Calculations on the Cr-Rh-Zn compound CrRh4Zn3 (#123) with DFT-r2SCAN yield a C11 of 336 GPa, a C12 of 102 GPa, a C13 of 163 GPa, a C33 of 271 GPa, a C44 of 118 GPa and a C66 of 58.5 GPa.
With DFT-r2SCAN, we obtain for KNaEuTaO5 (#129) a C11 of 193 GPa, a C12 of 37.8 GPa, a C13 of 47.3 GPa, a C33 of 117 GPa, a C44 of 32.5 GPa and a C66 of 34.6 GPa.
With DFT-r2SCAN, we obtain for vanadium copper germanide (V12CuGe3) (#47) a C11 of 281 GPa, a C12 of 96.3 GPa, a C13 of 101 GPa, a C22 of 316 GPa, a C23 of 99.9 GPa and a C33 of 289 GPa.
Calculations on CsUP3O11 (P21/c) with DFT-r2SCAN yield a C44 of 15.9 GPa, a C55 of 34.1 GPa, a C66 of 10.7 GPa, a C15 of -2.6 GPa, a C25 of 3.5 GPa and a C35 of 4.9 GPa.
Calculations on the V-Ni-Zn compound VNi4Zn (#12) with DFT-r2SCAN yield a C44 of 108 GPa, a C55 of 82.9 GPa, a C66 of 55.9 GPa, a C15 of -22.8 GPa, a C25 of -29.1 GPa and a C35 of 47.7 GPa.
With DFT-r2SCAN, we obtain for scandium iridium carbide (Sc3IrC4) (#12) a C44 of 129 GPa, a C55 of 131 GPa, a C66 of 134 GPa, a C15 of -29.9 GPa, a C25 of -27.1 GPa and a C35 of -29.9 GPa.
With DFT-r2SCAN, we obtain for sodium copper fluoride (Na2CuF4) (#14) a C11 of 84.8 GPa, a C12 of 41.4 GPa, a C13 of 35.0 GPa, a C22 of 79.4 GPa, a C23 of 36.6 GPa and a C33 of 106 GPa.
With DFT-r2SCAN, we obtain for CaB2S4 (#9) a C11 of 52.7 GPa, a C12 of 27.2 GPa, a C13 of 22.8 GPa, a C22 of 50.8 GPa, a C23 of 25.2 GPa and a C33 of 92.8 GPa.
Calculations on CsBiSiS4 (P21/c) with r2SCAN+rVV10 yield a C11 of 42.6 GPa, a C12 of 7.5 GPa, a C13 of 22.8 GPa, a C22 of 35.8 GPa, a C23 of 10.6 GPa and a C33 of 39.5 GPa.
Calculations on the Ca-Mg-Pd compound CaMg5Pd2 (#71) with DFT-r2SCAN yield a C44 of 12.5 GPa, a C55 of 30.7 GPa and a C66 of 31.3 GPa.
With DFT-r2SCAN, we obtain for the La-Ni-Ga compound La12Ni6Ga (#204) a C11 of 59.7 GPa, a C12 of 29.6 GPa and a C44 of 9.8 GPa.
Calculations on Rb3PuO4(OH)2·H2O (#14) with DFT-r2SCAN yield a C44 of 10.1 GPa, a C55 of 9.5 GPa, a C66 of 11.9 GPa, a C15 of -0.7 GPa, a C25 of 0.9 GPa and a C35 of 2.3 GPa.
With DFT-r2SCAN, we obtain for the Mn-Pd compound MnPd11 (#71) a C11 of 224 GPa, a C12 of 151 GPa, a C13 of 153 GPa, a C22 of 226 GPa, a C23 of 152 GPa and a C33 of 226 GPa.
Calculations on strontium lanthanum telluride (Sr4LaTe5) (#139) with r2SCAN+rVV10 yield a C11 of 72.8 GPa, a C12 of 41.6 GPa, a C13 of 10.4 GPa, a C33 of 98.6 GPa, a C44 of 16.0 GPa and a C66 of 46.8 GPa.
With DFT-r2SCAN, we obtain for CuNb(PO4)2 (P21/m) a C46 of 3.0 GPa.
Calculations on lanthanum nickel copper germanide (LaNiCuGe2) (#129) with DFT-r2SCAN yield a C11 of 199 GPa, a C12 of 49.5 GPa, a C13 of 84.5 GPa, a C33 of 172 GPa, a C44 of 74.7 GPa and a C66 of 46.2 GPa.
With r2SCAN+rVV10, we obtain for cesium yttrium bismuth sulfide (Cs2Y2Bi2S) (#139) a C11 of 88.0 GPa, a C12 of 18.8 GPa, a C13 of 6.2 GPa, a C33 of 37.3 GPa, a C44 of 4.0 GPa and a C66 of 29.5 GPa.
With DFT-r2SCAN, we obtain for Heusler Co2HfSn (#225) a C11 of 267 GPa, a C12 of 124 GPa and a C44 of 111 GPa.
With r2SCAN+rVV10, we obtain for MnPS3 (#162) a C11 of 110 GPa, a C12 of 32.8 GPa, a C13 of 5.6 GPa, a C33 of 31.7 GPa, a C44 of 5.8 GPa and a C15 of 2.0 GPa.
With DFT-r2SCAN, we obtain for the Y-Mg-Ni compound Y2MgNi2 (#127) a C11 of 99.5 GPa, a C12 of 60.0 GPa, a C13 of 61.9 GPa, a C33 of 97.0 GPa, a C44 of 37.0 GPa and a C66 of 39.7 GPa.
With DFT-r2SCAN, we obtain for La3Au2Si4 (C2/m) a C11 of 161 GPa, a C12 of 62.2 GPa, a C13 of 55.1 GPa, a C22 of 174 GPa, a C23 of 64.5 GPa and a C33 of 173 GPa.
Calculations on the Mg-In-Bi compound Mg4In5Bi (#47) with DFT-r2SCAN (remark: elastically unstable) yield a C44 of 10.7 GPa, a C55 of -4.8 GPa and a C66 of 8.6 GPa.
With DFT-r2SCAN, we obtain for calcium tin vanadium oxide (CaSnV2O8) (#12) a C46 of -4.5 GPa.
Calculations on La2O2(SeO4) (#15) with DFT-r2SCAN yield a C44 of 66.5 GPa, a C55 of 41.4 GPa, a C66 of 41.3 GPa, a C15 of -12.6 GPa, a C25 of 6.6 GPa and a C35 of 8.2 GPa.
With DFT-r2SCAN, we obtain for rubidium molybdenum selenide (RbMo6Se7) (#148) a C11 of 38.3 GPa, a C12 of 22.5 GPa, a C13 of 27.3 GPa, a C33 of 115 GPa, a C44 of 21.1 GPa and a C14 of 4.7 GPa.
Calculations on DyAl3 (R-3m) with DFT-r2SCAN yield a C11 of 131 GPa, a C12 of 34.8 GPa, a C13 of 55.5 GPa, a C33 of 168 GPa, a C44 of 76.7 GPa and a C14 of -3.3 GPa.
With DFT-r2SCAN, we obtain for the Mg-Au-In compound Mg4AuIn (#47) a C44 of 40.0 GPa, a C55 of 15.8 GPa and a C66 of 25.2 GPa.
With r2SCAN+rVV10, we obtain for C6H8CaN2O8S2 (P-1) a C44 of 29.1 GPa, a C55 of 10.6 GPa, a C66 of 8.5 GPa, a C14 of 5.6 GPa, a C15 of 2.2 GPa and a C16 of 1.0 GPa.
With DFT-r2SCAN, we obtain for the Sr-Ca-Mg compound SrCa5Mg4 (#123) a C11 of 32.1 GPa, a C12 of 17.1 GPa, a C13 of 18.2 GPa, a C33 of 31.5 GPa, a C44 of 20.9 GPa and a C66 of 21.7 GPa.
Calculations on the Ti-Ta-Sn compound TiTaSn4 (#140) with DFT-r2SCAN yield a C11 of 148 GPa, a C12 of 56.8 GPa, a C13 of 71.6 GPa, a C33 of 184 GPa, a C44 of 40.7 GPa and a C66 of 61.2 GPa.
Calculations on Zr5Si2Te2 (#64) with DFT-r2SCAN yield a C44 of 61.0 GPa, a C55 of 67.9 GPa and a C66 of 53.5 GPa.
With DFT-r2SCAN, we obtain for the Sr-Pt-Cu compound Sr2PtCu (#11) a C46 of 0.0 GPa.